## Sn2VSe6 (P-3m1, trigonal)
PBE+D3(BJ) results
unit-cell parameter a: 3.731 angstrom
lattice parameter c: 17.47 angstrom
D_calc: 6.010 g/cm³
mean NN distance: 2.654 angstrom
shortest center-to-vertex distance in the Se coordination polyhedron: 2.557 angstrom
d_max from Se to its first coordination shell: 2.703 angstrom

## WVN2 (Pmm2, orthorhombic), +1.6% biaxial strain in the (001) plane
DFT (PBEsol) results
unit-cell parameter a: 2.789 angstrom
lattice parameter b: 2.846 angstrom
lattice parameter c: 4.783 angstrom
D_calc: 11.49 g/cm³
mean NN distance: 2.118 angstrom
shortest center-to-vertex distance in the V coordination polyhedron: 2.112 angstrom